r²SCAN predicts that InAcNa2S4 in Imma has a ΔEf of -1.5 eV atom⁻¹. r2SCAN+rVV10 predicts that Rb2HoYS4 in P2/m has a ΔEf of -2.2 eV atom⁻¹. r2SCAN+U+rVV10 gives Fe2LiKI8 in C2/m a ΔEf of -0.7 eV atom⁻¹. r²SCAN gives MoNb6Ta5 in Cmmm a ΔEf of 0.0 eV atom⁻¹. r2SCAN+U+rVV10 predicts that TiFrBr3 in C2/m has a ΔEf of -1.7 eV atom⁻¹. r²SCAN gives W2Y2O9 in Pbcn a ΔEf of -3.0 eV atom⁻¹. r²SCAN gives Mg2MnReN4 in I-42m a ΔEf of -0.6 eV atom⁻¹. r²SCAN gives AgCu4U in F-43m a ΔEf of 0.0 eV atom⁻¹. r2SCAN+rVV10 predicts that ZnSO4·4H2O in P2_1/c has a ΔEf of -1.3 eV atom⁻¹. r2SCAN+rVV10 gives CoN2Se2 in C2/m a ΔEf of -0.1 eV atom⁻¹. r²SCAN predicts that RhLaGe3 in I4mm has a ΔEf of -0.8 eV atom⁻¹. r²SCAN gives Al5Pd in I4/mcm a ΔEf of -0.3 eV atom⁻¹. r²SCAN predicts that AlFe4 in I4/m has a ΔEf of -0.1 eV atom⁻¹. r2SCAN+rVV10 predicts that K2SeCl4 in I4/mmm has a ΔEf of -1.5 eV atom⁻¹. r2SCAN+U gives IrFe2O6 in P4_2/mnm a ΔEf of -1.3 eV atom⁻¹. r2SCAN+rVV10 predicts that C17H17N3O in P2_1 has a ΔEf of -0.1 eV atom⁻¹.